r2SCAN meta-GGA gives H_i in a-In2O3 (remark: a learned potential made the glass; probably too shallow; leaves out levels buried in the valence band) a scatter (standard deviation) over sites of the occupied Kohn-Sham level of H, q = -1 of 0.13 eV.
DD-PBE0 predicts that H at an interstitial site in amorphous Ga-Zn oxide (Ga:Zn = 1:2 at. ratio) (remark: a learned potential made the glass; leaves out levels buried in the valence band) has a scatter (standard deviation) over sites of the occupied Kohn-Sham level of H, q = -1 of 0.27 eV.
DD-PBE0 predicts that interstitial hydrogen in amorphous indium gallium zinc oxide (In:Ga:Zn = 4:1:1) (remark: a learned potential made the glass; leaves out levels buried in the valence band) has a scatter (standard deviation) over sites of the occupied Kohn-Sham level of H, q = -1 of 0.12 eV.
HSE06 (relaxed in HSE06) gives H at an interstitial site in amorphous Ga-Zn oxide (Ga:Zn = 5:1 at. ratio) (remark: a learned potential made the glass; probably too shallow; leaves out levels buried in the valence band) a scatter (standard deviation) over sites of the occupied Kohn-Sham level of H, q = -1 of 0.19 eV.
HSE06 hybrid DFT gives H at an interstitial site in amorphous In-Ga oxide (In:Ga = 1:2 at. ratio) (remark: a learned potential made the glass; probably too shallow; leaves out levels buried in the valence band) a scatter (standard deviation) over sites of the occupied Kohn-Sham level of H, q = -1 of 0.18 eV.
HSE06 hybrid DFT gives H at an interstitial site in amorphous In-Ga oxide (In:Ga = 2:1 at. ratio) (remark: a learned potential made the glass; probably too shallow; leaves out levels buried in the valence band) a scatter (standard deviation) over sites of the occupied Kohn-Sham level of H, q = -1 of 0.17 eV.
DD-PBE0 predicts that interstitial hydrogen in amorphous indium gallium zinc oxide (In:Ga:Zn = 2:1:1) (remark: a learned potential made the glass; leaves out levels buried in the valence band) has a scatter (standard deviation) over sites of the occupied Kohn-Sham level of H, q = -1 of 0.23 eV.